First-principles data

1. intact Hf–O bond near the amorphous HfO2/amorphous SiO2 interface, 2.1 Å into the amorphous HfO2 from interface 1, total charge 0, reaction: among the atoms of Hf-O + H2O, a step that breaks Hf-O, Hf-O, Hf-O and O-H and forms Hf-O, Hf-O, Hf-O, Hf-O, Hf-O and O-H: HSE06 (remark: one path at one site in one model; not checked against measurements) reaction energy (negative = exothermic) 1.50 eV
2. missing O atom near the interface of a SiO2 film on Si(001), 0.0 Å into the Si from interface 1, total charge 0, reaction: Si-Si + HF → Si-F + H-Si: RPBE (remark: one path at one site in one model; an end point may not be fully relaxed; the path dips below its start; the path dips below its end; the reactants have a lower arrangement; not checked against measurements) reaction energy (negative = exothermic) 0.09 eV
3. C dangling bond back-bonded to three Si atoms near the interface of SiO2 on the polar (0001) and (000-1) faces of 4H-SiC, 0.8 Å into the 4H-SiC from interface 2, the C face, (000-1), of 4H-SiC against SiO2, total charge +1, reaction: among the atoms of C-H + H in a bond of the channel, a step that breaks C-H and Si-H and forms C-H and C-Si: HISS (remark: one path at one site in one model; the reactants have a lower arrangement; the products have a lower arrangement; the same calculation in HSE06 missed its lab check) reaction energy (negative = exothermic) -0.11 eV
4. oxygen vacancy near the a-SiO2/a-InGaZnO4 interface (model 2), 2.3 Å into the amorphous InGaZnO4 from interface 1, total charge +2, reaction: H in the O vacancy + H on a nearby anion → the vacancy + H2: r2SCAN (remark: one path at one site in one model; an end point may not be fully relaxed; may include a change elsewhere in the stack; the path dips below its end; the reactants have a lower arrangement; not checked against measurements) reaction energy (negative = exothermic) 0.94 eV
5. an O vacancy near the interface of amorphous HfO2 on amorphous InGaZn4O7, 0.2 Å into the amorphous HfO2 from interface 1, total charge 0, reaction: the O vacancy + H2 → 2 H on its cations: HSE06 (remark: one path at one site in one model; not checked against measurements) reaction energy (negative = exothermic) -1.57 eV
6. Ga dangling bond with two As and one O back-bond near the Al2O3/cation-terminated In0.5Ga0.5As(001) interface, 0.5 Å into the In0.5Ga0.5As from interface 2, the lower cation-terminated (001) face of In0.5Ga0.5As against Al2O3, total charge 0, reaction: Ga-H + H2O → Ga-OH + H2: HISS (remark: one path at one site in one model; an end point may not be fully relaxed; the path dips below its end; the products have a lower arrangement; not checked against measurements) reaction energy (negative = exothermic) 0.44 eV
7. a regular Hf-O bond near the interface of HfO2/nitrided SiO2 on Si(001), 1.1 Å into the amorphous SiO2 from interface 2, the first interface of SiO2 with HfO2, total charge 0, reaction: Hf-O + H2O → Hf-OH + H-O: HISS (remark: one path at one site in one model; the end is hardly a minimum; not checked against measurements) reaction energy (negative = exothermic) 2.18 eV
8. near-interface N dangling bond back-bonded to two Si for Si3N4 on polar GaN faces, 2.4 Å into the amorphous Si3N4 from interface 2, the N face, (000-1), of GaN against Si3N4, total charge 0, reaction: N-H + H′2 → N-H′ + HH′: r2SCAN+rVV10 (remark: one path at one site in one model; an end point may not be fully relaxed; the path dips below its start; not checked against measurements) reaction energy (negative = exothermic) 0.00 eV